rutile TiO2 in P42/mnm, Rh_{Ti}, charge +2, spin 3/2, about C2 symmetry, nucleus: O with 3 Ti at 1.94 to 1.99 Å, 3.44 Å from the atom with the most spin, mean of 2 alike by hybrid DFT (HSE06) (remark: the ground state is unsure; the sign means little, as η is near 1) => C_Q(¹⁷O) -1.41 MHz, nuclear quadrupole coupling asymmetry η 0.99
monoclinic HfO2 in P21/c, C on O's site next to Zr on Hf's site, charge +1, spin 1/2, on the O site with 3 Hf at a mean 2.08 Å, about C1 symmetry, nucleus: O with 1 C at 1.45 Å, 2 Hf at 2.21 Å and 1 Zr at 2.22 Å, 1.45 Å from the atom with the most spin by r2SCAN on HSE06 geometries => C_Q(¹⁷O) -7.29 MHz, spin-up minus spin-down electron count in the atom's Voronoi cell 0.076 electrons
α-Al2O3 in R-3c, Rh on Al's site, charge +2, spin 1, about C1 symmetry, nucleus: O with 3 Al at 1.89 to 2.06 Å and 1 Rh at 1.90 Å, 1.9 Å from the atom with the most spin by r2SCAN on HSE06 geometries => C_Q(¹⁷O) -4.49 MHz, spin-up minus spin-down electron count in the atom's Voronoi cell 0.163 electrons
zincite (ZnO), V_{Zn}-Li_{Zn}, charge -1, spin 1, about C1 symmetry, nucleus: O with 2 Zn at 1.97 Å and 1 Li at 1.99 Å, with the most spin by r2SCAN on HSE06 geometries => C_Q(¹⁷O) -12.2 MHz, spin-up minus spin-down electron count in the atom's Voronoi cell 0.798 electrons
C-type Y2O3, N_{O}-Hf_{Y}, charge -1, spin 1/2, on the Y site with 6 O at a mean 2.28 Å, about C1 symmetry, nucleus: O with 4 Y at 2.21 to 2.28 Å, 4.15 Å from the atom with the most spin by r2SCAN on HSE06 geometries => C_Q(¹⁷O) -0.91 MHz, spin-up minus spin-down electron count in the atom's Voronoi cell 0.063 electrons
monoclinic ZrO2, Ge_{Zr}-C_{O}, charge -1, spin 1/2, on the O site with 4 Zr at a mean 2.21 Å, about C1 symmetry, nucleus: O with 3 Zr at 2.08 to 2.15 Å, 2.61 Å from the atom with the most spin by r2SCAN on HSE06 geometries (remark: this charge is never the stable one) => C_Q(¹⁷O) 1.35 MHz, spin-up minus spin-down electron count in the atom's Voronoi cell 0.072 electrons
β-Ga2O3 in C2/m, Li on Ga's site next to interstitial H, charge 0, spin 1/2, on the Ga site with 4 O at a mean 1.84 Å, about C1 symmetry, nucleus: O with 2 Ga at 1.89 to 2.00 Å and 1 Li at 1.90 Å, with the most spin by r2SCAN on HSE06 geometries => C_Q(¹⁷O) -10.7 MHz, spin-up minus spin-down electron count in the atom's Voronoi cell 0.740 electrons
tetragonal SrTiO3, Ir_{Ti}, charge 0, spin 1/2, about C1 symmetry, nucleus: O with 1 Ti at 1.94 Å, 1 Ir at 1.97 Å and 2 Sr at 2.67 to 2.70 Å, 1.97 Å from the atom with the most spin, mean of 2 alike by r2SCAN on HSE06 geometries (remark: some of the distortion may be the host's own) => C_Q(¹⁷O) -4.64 MHz, spin-up minus spin-down electron count in the atom's Voronoi cell 0.077 electrons